When the cesium lithium yttrium sulfide CsLi3Y2S5 [No. 63] is calculated with r2SCAN, the Li–S nearest-neighbor distance is 2.38 Å, the Y–S nearest-neighbor distance is 2.68 Å and the Cs–S nearest-neighbor distance is 3.45 Å.
We ran r2SCAN on CeTb2N3 [P-3m1] and found that its Tb–N nearest-neighbor distance is 2.46 Å and its Ce–N nearest-neighbor distance is 2.50 Å.
When C12H10N2S2Sn [No. 2] is calculated with r2SCAN+rVV10, the H–C nearest-neighbor distance is 1.08 Å, the d_NN(C–C) is 1.39 Å, the N–S nearest-neighbor distance is 1.55 Å and the Sn–C nearest-neighbor distance is 2.14 Å.
We ran r2SCAN+rVV10 on the silver cadmium tin sulfide Ag2CdSnS4 [No. 6] and found that its Sn–S nearest-neighbor distance is 2.38 Å, its Cd–S nearest-neighbor distance is 2.45 Å and its Ag–S nearest-neighbor distance is 2.47 Å.
When ZrRhZn4 [F-43m] is calculated with r2SCAN, the d_NN(Zn–Zn) is 2.49 Å, the Rh–Zn nearest-neighbor distance is 2.93 Å and the Zr–Zn nearest-neighbor distance is 2.93 Å.
When ZrTaPt4 intermetallic [No. 12] is calculated with r2SCAN, the Ta–Pt nearest-neighbor distance is 2.74 Å and the Zr–Pt nearest-neighbor distance is 2.83 Å.
When Ba2AgZn6Al [C2/m] is calculated with r2SCAN, the d_NN(Zn–Zn) is 2.55 Å, the Zn–Al nearest-neighbor distance is 2.57 Å, the Ag–Zn nearest-neighbor distance is 2.58 Å and the Ba–Zn nearest-neighbor distance is 3.45 Å.
We ran r2SCAN on Ca2PdZn2P3 [P63/mmc] and found that its Pd–P nearest-neighbor distance is 2.33 Å, its Zn–P nearest-neighbor distance is 2.43 Å and its Ca–P nearest-neighbor distance is 2.95 Å.
When the europium protactinium oxide Eu3PaO6 [No. 148] is calculated with r2SCAN, the Pa–O nearest-neighbor distance is 2.19 Å and the Eu–O nearest-neighbor distance is 2.37 Å.
When Mg3(BO3)(OH)2F [No. 6] is calculated with r2SCAN, the H–O nearest-neighbor distance is 0.96 Å, the B–O nearest-neighbor distance is 1.39 Å, the Mg–O nearest-neighbor distance is 1.98 Å and the Mg–F nearest-neighbor distance is 1.99 Å.
When the silver lead gold chloride Ag2PbAuCl8 [No. 10] is calculated with r2SCAN+rVV10, the Au–Cl nearest-neighbor distance is 2.35 Å, the Ag–Cl nearest-neighbor distance is 2.52 Å and the Pb–Cl nearest-neighbor distance is 2.86 Å.
When the calcium iridium palladium arsenide Ca2Ir3PdAs4 [No. 115] is calculated with r2SCAN, the Ir–As nearest-neighbor distance is 2.41 Å, the Pd–As nearest-neighbor distance is 2.54 Å and the Ca–As nearest-neighbor distance is 3.20 Å.
We ran r2SCAN on Ca12Ag6Ga intermetallic [No. 204] and found that its d_NN(Ag–Ag) is 2.73 Å, its Ca–Ag nearest-neighbor distance is 2.96 Å and its Ca–Ga nearest-neighbor distance is 3.58 Å.
When TaMo3 intermetallic [No. 11] is calculated with r2SCAN, the d_NN(Mo–Mo) is 2.71 Å and the Ta–Mo nearest-neighbor distance is 2.75 Å.
We ran r2SCAN on Ti2MnPdPt2Al2 [No. 115] and found that its Ti–Mn nearest-neighbor distance is 2.66 Å, its Ti–Pt nearest-neighbor distance is 2.66 Å, its Pd–Al nearest-neighbor distance is 2.67 Å and its Pt–Al nearest-neighbor distance is 2.67 Å.
We ran r2SCAN+rVV10 on the thallium silver plutonium telluride Tl2Ag2PuTe4 [No. 12] and found that its Ag–Te nearest-neighbor distance is 2.79 Å, its Pu–Te nearest-neighbor distance is 3.08 Å and its Tl–Te nearest-neighbor distance is 3.42 Å.
We ran r2SCAN on Mg3RhIn2 intermetallic [No. 65] and found that its Mg–Rh nearest-neighbor distance is 2.76 Å, its Mg–In nearest-neighbor distance is 2.86 Å and its d_NN(In–In) is 3.03 Å.
When the strontium europium bismuth oxide Sr2EuBiO6 [No. 148] is calculated with r2SCAN, the Bi–O nearest-neighbor distance is 2.10 Å, the Eu–O nearest-neighbor distance is 2.28 Å and the Sr–O nearest-neighbor distance is 2.50 Å.
We ran r2SCAN on RhPdCu3 intermetallic [No. 8] and found that its d_NN(Cu–Cu) is 2.52 Å, its Pd–Cu nearest-neighbor distance is 2.56 Å, its Rh–Cu nearest-neighbor distance is 2.56 Å and its d_NN(Rh–Rh) is 2.58 Å.
When the lithium calcium platinum silicide LiCa2Pt4Si3 [No. 115] is calculated with r2SCAN, the Pt–Si nearest-neighbor distance is 2.36 Å, the Li–Pt nearest-neighbor distance is 2.47 Å and the Ca–Pt nearest-neighbor distance is 3.14 Å.
When SrPdO(PO4) [No. 15] is calculated with r2SCAN, the P–O nearest-neighbor distance is 1.52 Å, the Pd–O nearest-neighbor distance is 1.88 Å and the Sr–O nearest-neighbor distance is 2.50 Å.
When LaMg2Ga4 intermetallic [No. 71] is calculated with r2SCAN, the d_NN(Ga–Ga) is 2.49 Å, the Mg–Ga nearest-neighbor distance is 2.71 Å and the La–Ga nearest-neighbor distance is 3.26 Å.
When La2Ni3 intermetallic [No. 63] is calculated with r2SCAN, the d_NN(Ni–Ni) is 2.34 Å and the La–Ni nearest-neighbor distance is 2.89 Å.
We ran r2SCAN on the rhodium tin telluride Rh2SnTe [No. 14] and found that its Rh–Te nearest-neighbor distance is 2.59 Å and its Rh–Sn nearest-neighbor distance is 2.63 Å.